First-principles data

Formula; Symmetry; Case; Functional; Defect formation energy [eV]
Ba3RuN3; P63/m; neutral N vacancy, 28-atom cell, from the pure elements; r2SCAN; 1.55